crystal & symmetry & theory & averaged Au self-IFC [N/m] & averaged As self-IFC [N/m] & averaged S self-IFC [N/m] \\
\hline
orthorhombic As1 Au1 S1 & Pca2$_1$ & r2SCAN+rVV10 & 175 & 175 & 152 \\